DFT results

- thermal atomic layer deposition of Rh on Rh(111) using RhH(CO)4 and 1,3-cyclohexadiene, doses: 10 Pa for 2 s then 100 Pa for 10 s, with 5 s purges, chd: 1,3-cyclohexadiene: a mean-field microkinetic model on RPBE//rev-vdW-DF2 (worse than guessing on published processes) (remark: this model missed its lab check; the model has no sink for the precursor's carbon, so any that stays limits growth; unlimited, CVD-like growth from an endless supply of gas, with solid C favoured) net areal density of Rh atoms added per cycle at 200 °C 160000 atoms/nm², net areal density of Rh atoms added per cycle at 300 °C 150000 atoms/nm², net areal density of Rh atoms added per cycle at 400 °C 140000 atoms/nm²